Sn₂SSeTe₂ (#156) | rev-vdW-DF2 | ΔE_f: -0.16 eV atom⁻¹
AgSi₄ (#69) | PET-OMAD-S (machine-learned potential) | mean atomic volume: 17.4 Å³/atom
In₄Al₂P₃Sb₃ (#8), (001)-plane biaxial strain: -1.5% | GGA-PBEsol | distance from indium to the furthest atom in its first coordination sphere: 2.799 Å | out-of-plane strain normal to (001): 1.071 %
Sn2TaNb3Ge4Sb2 (I4mm) | SevenNet-l3i5 (machine-learned potential) (remark: without LO-TO splitting) | maximum zone-center phonon frequency (no LO-TO splitting): 284 cm^-1